First-principles data

## an extra V atom in amorphous Si3N4, charge 0, mean over cells' lowest sites
r2SCAN results
remark: this method missed its lab check; a learned potential made the glass; the guest binds to a flaw of the glass in some cells
shortest interatomic distance from V: 2.06 angstrom

## Si [Fd-3m], V on Si's site at the perfect 60° dislocation, Burgers vector 1/2⟨110⟩, line along ⟨110⟩, glide plane (111), core structure: glide set, with a 5/7 ring and its core atoms paired along the line, one defect per 15.4 Å of line
r2SCAN results
distance between V and its closest neighboring atom at the core, charge 0: 2.40 angstrom
q_Löwdin(V) at the dislocation core, defect charge q = 0: 0.59 e
Hirshfeld magnetic moment of V at the dislocation core in charge state 0: 1.06 μ_B
lowest-energy site to core center distance (q = 0): 1.6 angstrom
Voronoi excess volume, before segregation, of its most favourable core site at charge 0: 2.6 %